First-principles data

GGA-PBEsol predicts that calcium chloride (CaCl2) in Fm-3m, cubic has a lowest optical phonon at the zone centre (negative if imaginary) of 158.6 cm⁻¹ and a mean electronic relative permittivity of 3.224.

GGA-PBE gives PtCoOSe in R3m (-2.4% biaxial strain in the (10-10) plane) a volume of 14.0 Å³ per atom.

r²SCAN predicts that LaNdFeO4 in I4mm, tetragonal (remark: doubtful) has a density of states within about 0.2 eV of the Fermi level of 0.895 states/eV per atom and a spin polarisation near the Fermi level of 70.93 %.

PW91 gives NaCl-type zirconium monoarsenide a density of states within about 0.2 eV of the Fermi level of 0.520 states/eV per atom and a mean Fermi velocity of 7.102 10⁵ m/s.

EAM (force field) predicts that AuAg3 in P63/mmc has a volume of 16.9 Å³ per atom.

PET-MAD-S 1.6 (machine-learned potential) predicts that HfZrN2 in P-6m2, hexagonal (+3% (11-20) biaxial strain, out-of-plane dimension fixed) has an energy relative to the unstrained cell of 37.53 meV/atom and a mean in-plane stress, positive in tension of 16.07 GPa.

PET-OMat-S (machine-learned potential) gives austenite (iron) (remark: not the ground state) a longitudinal speed of sound in a polycrystal of 5.156 km/s, a transverse speed of sound in a polycrystal of 3.328 km/s and an elastic Debye temperature of 499.3 K. When Fe (Im-3m) is measured, the longitudinal speed of sound is 5957 m/s (293 K, soft iron). When Fe (phase not stated) is measured, the transverse speed of sound is 3.24 km/s (polycrystal, 293 K, isotropic, unbounded solid) and the Debye temperature is 453 K (32 to 95 K, calorimetric, fit over the temperature range).

LDA predicts that Ru5Si3 in P63/mcm, hexagonal (constrained to the Fe5Si3 lattice) has a density of states within about 0.4 eV of the Fermi level of 0.698 states/eV per atom.

PBE+D3 predicts that Ga4Al3P7 in R3m, rhombohedral (-1% equibiaxial strain in (0001)) has a computed smallest direct gap of 1.849 eV.

LDA predicts that WTeO3Se3 in Cmm2 (at 3 GPa) has a longest distance from W to its first shell of neighbours of 1.823 Å and a change in volume of -7.679 %.

r²SCAN gives L10 CuNi in P4/mmm (+3% uniaxial strain along [100]) (remark: doubtful) a density of states within about 0.2 eV of the Fermi level of 1.094 states/eV per atom.

PET-OMat-S (machine-learned potential) predicts that FeB-type titanium monosilicide (+1.2% equibiaxial strain in (001)) has a volume of 15.2 Å³ per atom.